Computed values

formula & symmetry & case & theory & remark & result \\
\hline
clean (0001) surface of ruthenium & - & bis(ethylcyclopentadienyl)ruthenium adsorbed on a full inhibitor layer of hexafluoroacetylacetone (enol) (bound by Hhfac → C5HO2F6* + ½ H2; 2.5 per nm²), less one molecule per cell,, 1.57 nm² cell & rev-vdW-DF2//r2SCAN+rVV10 & not checked against measurements & non-dissociative adsorption energy (negative if bound) -0.96 eV \\
wurtzite GaN & P63mc & Li on Ga's site next to O on N's site, in its lowest form at each charge & HSEsol & not checked against measurements & lowest of the three principal elastic dipole components, charge +1, Fermi level pinned to the VBM (positive = lattice dilation) -0.3 eV; middle eigenvalue of the elastic dipole tensor, charge state +1, E$_{F}$ at the valence band maximum (positive for lattice expansion) 2.9 eV; maximum eigenvalue of the elastic dipole tensor P$_{ij}$ for q = +1 and E$_{F}$ = E$_{VBM}$ (positive = expansive) 8.1 eV \\
4H-CSi & - & Tc substitutional on Si, on the hexagonal site of Si, net spin 1 μB at charge 0 and 0 μB at charge -1 & HISS & - & generalized coordinate change ΔQ, charge states 0/-1 0.60 amu^½ Å; maximum ionic displacement between the 0 and -1 charge states 0.06 Å \\
amorphous In-Ga-Zn oxide (In:Ga:Zn = 1:1:2) & - & O atom (bonded to 2 Ga and 2 Zn at 1.86 to 2.14 Å), defect-free, quenched sample 3 & DFT-r2SCAN & such values missed their lab check; a learned potential made the glass & NQCC C_Q for ¹⁷O 3.18 MHz; asymmetry parameter of the nuclear quadrupole interaction 0.13 \\
adsorbed CH$_{3}$CH$_{2}$CH$_{2}$C on silicon-terminated MoSi$_{2}$(10-11) (hexagonal polymorph) & - & - & RPBE//rev-vdW-DF2 & the same calculation in rev-vdW-DF2 missed its lab check & formation energy (reference species: CH$_{4}$(g), H$_{2}$(g)) 3.94 eV \\
gaseous bis(acetylacetonato)tin (Sn(acac)2) & - & Sn atom (bonded to 4 O), isolated molecule & RPBE ΔSCF on r2SCAN+rVV10 geometries & its calibration, in a metal, may not carry over & Sn 3d5/2 CEBE (vs. vacuum, calibrated to one measured line) 491.72 eV \\
Ge$_{3}$Zr$_{5}$ & No. 193 & r2SCAN structure & LAK + Boltzmann transport with a constant relaxation time & the same calculation in r2SCAN missed its lab check on Hall coefficients for a constant mean free path & ordinary Hall coefficient R$_{0}$ at 295 K in a weak field parallel to a (negative for electron-like carriers) -0.028 ×10⁻¹⁰ m³/C; low-field ordinary Hall coefficient R$_{H}$ at 295 K for B ∥ c 13.5 ×10⁻¹⁰ m³/C; directional mean of the ordinary Hall coefficient for ω$_{cτ}$ ≪ 1 at 295 K (R$_{H}$ < 0 for electrons) 4.47 ×10⁻¹⁰ m³/C \\
ZrCp(NMe2)3 adsorbed on hydroxylated monoclinic HfO2(-111), with 2.3 terminal OH and 2.3 bridging OH per nm² & - & coverage 0.76 per nm², intact & r2SCAN+rVV10 & - & Q$_{Bader}$(adsorbate), net 0.11 e; vacuum level shift upon adsorption -1.02 eV \\
entrance-channel complex for gas-phase formation of MoO(SiH$_{2}$Cl)Cl$_{2}$ from MoOCl$_{3}$ and SiH$_{2}$ by insertion & - & doublet & ωB97M-V//ωB97X-D3(BJ) & not checked against measurements & relative enthalpy at 298 K (vs. separated reactants) -64.6 kJ/mol \\
isolated system of one neutral argon atom and one neutral lanthanum atom & - & lowest electronic state found, relative to the separate atoms & scalar-relativistic ωB97M-V & not checked against measurements & pair interaction energy at an interatomic distance of 1.2 Å 85.43 eV; pair interaction energy at an interatomic distance of 1.3 Å 59.75 eV; pair interaction energy at an interatomic distance of 1.4 Å 42.41 eV; pair interaction energy at an interatomic distance of 1.5 Å 30.06 eV; pair interaction energy at an interatomic distance of 1.6 Å 21.41 eV; pair interaction energy at an interatomic distance of 1.8 Å 10.95 eV \\
monoclinic ZrO2 & P21/c & As on Zr's site, in its lowest form at each charge & DD-r2SCAN & not checked against measurements & transition level ε(1−/1+) measured from the VBM 2.79 eV; pressure coefficient of ε(+1/-1) − E$_{V}$ 38 meV/GPa; pressure coefficient of the energy separation from the (+1/-1) level up to the CBM -36 meV/GPa \\
Ti on Hf's site in a stack of amorphous HfO$_{2}$ between TiN(001) electrodes & - & 2.1 Å from the electrode's outer plane at interface 1, at a site bonded to 1 N + 5 O, 8.6×10¹³ per cm² & DFT-PBEsol & one site in one model & Bader electron transfer from the defect to the electrode -0.33; Bader charge of the Ti atom 1.98 e \\
the gas-phase ligand exchange WCl6 + Si2H6 → WHCl5 + SiH3SiH2Cl & - & - & ωB97M-V//ωB97X-D3(BJ) & not checked against measurements; part of the path wasn't followed, so the barrier may be higher & ΔH‡(298 K) relative to separated reactants on the singlet surface 74.9 kJ/mol \\
gas-phase reaction Cu(OiPr) → CuH + Me2CO & - & - & ωB97M-V//PBE0-D3(BJ) & not checked against measurements & ΔH(298 K) of reaction 36.9 kJ/mol; ΔG$_{rxn}$ at 298 K and 1 bar -9 kJ/mol; ΔG$_{rxn}$ at 500 K and 1 bar -40 kJ/mol; ΔG$_{rxn}$ at 700 K and 1 bar -70 kJ/mol \\
Zr & No. 194 & dissolved Cu & DFT-r2SCAN & this method missed its lab check on differences between solutes & Q$_{vac}$ (equilibrium, from the most stable site) 3.07 eV \\
tetragonal (P42/nmc) HfO2 with Si on 3.12% of the cation sites & - & stress-free, one quasi-random Hf31SiO64 cell & r2SCAN+rVV10 & - & crystallographic density 10.399 g/cm3 \\
gas-phase reaction Rh(CH2CHCH2)(CO)2 → Rh(CO)2 + CH2CHCH2 & - & - & a collision-limit estimate on CCSD(T)//PBE0-D3(BJ) with Lindemann falloff & not checked against measurements; the program warned about an electronic state & log10(k$_{max}$ / s⁻¹) at 300 °C in 100 Pa N$_{2}$, with k$_{max}$ an upper bound on the rate constant -10.9 \\
reaction Ru(C2H5)Cp(CO)2(g) → Ru(s) + 11/2 C(s) + CO2(g) + 5/2 CH4(g) & - & - & optB88-vdW//rev-vdW-DF2 & this method missed its lab check, putting depositions too far uphill & ΔE$_{el}$ for the reaction -3.78 eV; ΔG$_{rxn}$ (200 °C, each gas at 1 bar) -5.14 eV; ΔG$_{rxn}$ (300 °C, each gas at 1 bar) -5.40 eV; ΔG$_{rxn}$ (400 °C, each gas at 1 bar) -5.64 eV \\
gaseous MoHF & - & name: fluorohydridomolybdenum & ωB97M-V//ωB97X-D3(BJ) & - & GS spin multiplicity 5 \\
S at the Σ3 (110) twist grain boundary in bcc Mo & - & 1.19 solute atoms per nm² & DFT-r2SCAN & this method missed its lab check & minimum segregation energy over all sites, relative to the most stable bulk Mo site (negative if bound) -0.63 eV \\
the gas-phase ion-pair formation e⁻ + Rh(MeCp)(CO)2 → Rh(CO)2⁺ + MeCp⁻ + e⁻ & - & - & ωB97M-V//ωB97X-D3(BJ) & not checked against measurements; a ground state's spin is unsure & thermochemical threshold at 0 K 9.75 eV \\
amorphous InGaZnO4 & - & Ga atom (bonded to 5 O; to 4 O without the defect; 2.40 Å from the defect) at interstitial H (charge -1; as a hydroxyl; nearest metals Ga at 2.3 Å, Ga at 2.4 Å, Zn at 2.4 Å, In at 2.6 Å and Zn at 2.7 Å) & DFT-r2SCAN & not checked against measurements; a learned potential made the glass; it may ionize in a larger cell; metals trap two of the electrons, and in HSE06 such forms are almost never as stable as charge +1; includes a lasting rearrangement of the glass; without the cell's charged background, about 0.2 eV higher per unit of positive charge; with the core hole its sign may differ & initial-state Ga 1s core-level binding energy shift relative to the Ga average in the defect-free film 0.19 eV; initial-state Ga 1s core-level binding energy shift relative to the same atom in the defect-free structure -0.37 eV \\
Pd & No. 225 & twin lamella three spacings thick on (111), both faces together & RPBE on r2SCAN geometries & not checked against measurements & fault energy per unit area 124 mJ/m² \\
cyclo[CH(SiI$_{2}$)CHCHCHCH]* -> cyclo[CH(SiI)CHCHCHCH]* + I* on Si-terminated NbSi$_{2}$(10-12) & - & - & harmonic transition-state theory on r2SCAN+rVV10//rev-vdW-DF2 & the same calculation in rev-vdW-DF2 missed its lab check on barriers & log10 of the reverse rate coefficient in s⁻¹ per surface site at 300 °C, for unit coverages of the reacting species 8.0 \\
H-terminated Si$_{0.5}$Ge$_{0.5}$(100)-(2×1) (one H per dimer atom) & - & O atom (bonded to 2 Si of the surface) of adsorbed atomic O, coverage 0.82 per nm² & PBEsol ΔSCF on r2SCAN+rVV10 geometries & one random arrangement of the alloy; a bond of the surface opens & BE(O 1s) relative to E$_{vac}$ of the surface prior to adsorption (single-line experimental calibration) 535.89 eV \\
the gas-phase reaction [GaMe2F]2 → 2 GaMe2F & - & - & a collision-limit estimate on r2SCAN-D4//PBE0-D3(BJ) & not checked against measurements & log10(k∞,max/s⁻¹) at 200 °C 1.5; log10(k∞,max/s⁻¹) at 300 °C 4.6; log10(k∞,max/s⁻¹) at 400 °C 6.8 \\
one O atom filling a single Ni vacancy 5.0 Å beneath the Ni/Si-terminated (010) facet of NiSi & - & axes b < a < c, O relaxes off the site & BEEF-vdW on rescaled rev-vdW-DF2 geometries & the same calculation in rev-vdW-DF2 missed its lab check on pure metals & substitution energy with O referenced to gas-phase H$_{2}$O minus H$_{2}$ and Ni to ferromagnetic bulk Ni 2.42 eV \\
polar Pca2₁ phase of HfO$_{2}$ with 12.5 cat.% Sc and compensating vacancies on 3.12% of O sites & - & (111) film at +2% biaxial strain, one quasi-random Hf28Sc4O62 cell & r2SCAN+rVV10 & - & volume/cation 33.77 Å³; average polar anion displacement relative to the fluorite structure 0.250 Å; mean in-plane stress (tensile positive) 5.7 GPa \\
AlNi & No. 221 & F trapped at a vacancy of Al, F next to 2 Al, one Ni atom moved from its own site to a site of Al, including the vacancy's formation, F taken from F2 gas, removed Al referred to the pure element & PBEsol on rescaled r2SCAN geometries & not checked against measurements & heat of solution without zero-point correction 0.41 eV; energy of solution corrected for zero-point vibrations using r2SCAN frequencies 0.42 eV \\
the reaction SiHOCH(CH2N(CH3)2)(CH3)* → SiOCH(CH2N(CH3)2)(CH3)* + H* on Ni(111) & - & - & optB88-vdW//rev-vdW-DF2 & not checked against measurements & energy change of the surface reaction, each species adsorbed on its own -0.37 eV \\
gaseous Ru(chd)(CO) & - & name: carbonyl(1,3-cyclohexadiene)ruthenium & binary-encounter-Bethe (BEB) theory on Hartree-Fock orbitals with an ωB97M-V threshold & not checked against measurements; Hartree-Fock's electronic state may differ from DFT's & total ionization cross section at an incident electron energy of 50 eV 21.3 Å²; total ionization cross section at an incident electron energy of 70 eV 22.6 Å²; total ionization cross section at an incident electron energy of 100 eV 22.2 Å²; total ionization cross section at an incident electron energy of 200 eV 17.9 Å²; total ionization cross section at an incident electron energy of 500 eV 10.7 Å²; total ionization cross section at an incident electron energy of 1000 eV 6.50 Å² \\
(101) face of alpha-cristobalite SiO$_{2}$ carrying 4.9 hydroxyls per square nanometre as single silanols & - & Cl atom (in CH4Cl2HfN; bonded to Hf; one of 2 alike) of the adsorbed product of the step O-HfCl3* + MeNH2 → O-HfCl2(NHMe)* + HCl (earlier: HfCl4 binds at O-H and loses Cl as HCl), coverage 0.61 per nm² & HSE06 ΔSCF on r2SCAN+rVV10 geometries & not checked against measurements; the product may have lower forms & Cl 2p3/2 core-electron binding energy shift (ΔCEBE) relative to Cl bound to Hf in an isolated HfCl$_{4}$ molecule -1.41 eV \\